Computed values

Formula  Symmetry  Theory  Remark  E_mix (ref. Cr4AgZnTe8 and Cr4AgZnSe8, both F-43m) [meV atom⁻¹]
AgCr4Se4Te4Zn  No. 44  HSE06  doubtful: it includes the strain energy of another functional's geometry  18.62